DFT results

We ran DFT (r2SCAN) on RuCuAl4 (P4/mmm) and found that its electronic density of states near the Fermi level (within about 0.4 eV) is 0.340 states/eV per atom.
When a substitutional N impurity at the S site in B1 scandium monosulfide (substitution level 1/16) is calculated with DFT (r2SCAN), the electronic density of states near the Fermi level (within about 0.4 eV) is 0.508 states/eV per atom.
When a substitutional Cd impurity at the Al site in Li3Al2 (R-3m) (+1% equibiaxial strain in (0001) ∥ cubic {111}, replacing 1 in every 14) is calculated with DFT (PBEsol), the electronic density of states near the Fermi level (within about 0.4 eV) is 0.210 states/eV per atom.
We ran PBE+rVV10L on TaNbN (P3m1) and found that its electronic density of states near the Fermi level (within about 0.4 eV) is 0.414 states/eV per atom.
We ran DFT (PBE) on Zr3NbB8 (P6/mmm) and found that its electronic density of states near the Fermi level (within about 0.4 eV) is 0.192 states/eV per atom, its isotropic shear modulus μ (Hill approximation) is 221.8 GPa, its Young's modulus E in the Hill approximation is 513.4 GPa, its elastic constant C11 is 561.2 GPa, its elastic constant C12 is 74.90 GPa and its elastic constant C13 is 141.8 GPa.
When neutral Al on the Hf site (14-fold site) in Hf3Zr3Al2N2 (Amm2) (30-atom supercell) is calculated with DFT (PBEsol), the electronic density of states near the Fermi level (within about 0.4 eV) is 0.546 states/eV per atom.
We ran WC on N substituting for O (site 1 of 4) in KLaFeTaO6 (P4mm) (16.7% N) (remark: not the ground state) and found that its electronic density of states near the Fermi level (within about 0.4 eV) is 0.254 states/eV per atom, its spin polarization ratio near the Fermi energy is -34.43 %, its total spin moment m_s of the cell is 3.428 μB and its highest spin magnetic moment among all atomic sites is 2.776 μB.
When a neutral Ta-on-Zr antisite in TaZrCu (I4mm) (27-atom cell) is calculated with DFT (r2SCAN), the electronic density of states near the Fermi level (within about 0.4 eV) is 0.863 states/eV per atom.